Within CHGNet 0.3.0 (machine-learned potential), a two-dimensional structure of GeSb6Se6Sn2Te6 (remark: doubtful: the cell and its end members may not have kept one structure) is found to have an energy of mixing from GeSb2Se2Te2 and SnSb2Se2Te2 as such sheets of -8.315 meV/atom.